formula	space group	theory	E_f [eV per atom]	experimental value
YSn4Sb5	R-3m	r2SCAN	-0.19	-
BaYAgSe3	Cmcm	r²SCAN+rVV10	-1.82	-
Li2V8Au3H7	I4mm	r2SCAN	-0.23	-
KPtTl	Pnma	r2SCAN	-0.26	-
MgTi2N2	P-3m1	r2SCAN	-1.21	-
BaPdBi	Pnma	r²SCAN+rVV10	-0.82	-
SrMg5SbAs3	P3m1	r²SCAN+rVV10	-0.87	-
Ni2AlSi	P2_1	r2SCAN	-0.57	-
TbRhIn	P-62m	r2SCAN	-0.85	-
Ca(SCN)2	Immm	r²SCAN+rVV10	-0.47	-
LiSn	Pm-3m	PBEsol	-0.35	LiSn (ζ): formation enthalpy = -70.2 kJ/mol
RbNaSiO3	P21	r2SCAN	-2.51	-
LaAgF4	P2_1/m	r2SCAN	-3.35	-
Pb4SnSe5	I4/m	r²SCAN+rVV10	-0.62	-
MgPdZn2	Fm-3m	r2SCAN	-0.37	-
RbKTeSe2	P2_1/c	r2SCAN	-0.97	-
AgAuF2	I-42d	r2SCAN	-0.72	-
KAu3S2	P-3m1	r²SCAN+rVV10	-0.43	-
AcPdBi	P6_3mc	r2SCAN	-1.03	-
LaScBe4C4	P4/mmm	r2SCAN	-0.30	-
Be(OH)F	Pmn2_1	HSE06	-2.34	-
rhombohedral K2Sn2O3	R-3m	r2SCAN	-1.58	-
AgAu3Br4	P222	vdW-DF-cx	-0.07	-
Ba2Ca7B18S36	P-3	HSE06	-0.99	-